r2SCAN+rVV10 predicts that the reaction Hf-N-H* + BCl3 → Hf-N-BCl2* + HCl (next cycle's ligand exchange; following N-H* + HfCl4 → N-HfCl3* + HCl and then N-HfCl3* + NH3 → N-HfCl2(NH2)* + HCl and then N-HfCl2(NH2)* + NH3 → N-HfCl(NH2)2* + HCl and then N-HfCl(NH2)2* + NH3 → N-Hf(NH2)3* + HCl; the grafted Hf is bonded to one N and two NH2 of the surface) on β-Si3N4(0001) surface with 6.0 NH2/nm² and 6.0 NH/nm² (1.50 nm² slab cell) has a length of the new B-N bond in the product of 1.46 Å.
r2SCAN+rVV10 predicts that the reaction B(C2H5)3(g) → B(C2H5)2* + C2H5* (dissociative adsorption; B(C2H5)2 goes to the N atom and C2H5 to the Ga atom) at two top atoms that surface each other across a trough (bare Ga and bare N) on bare GaN(10-10) (1.32 nm² slab cell) has a length of the new B-N bond in the product of 1.49 Å and a length of the new C-Ga bond in the product of 1.99 Å.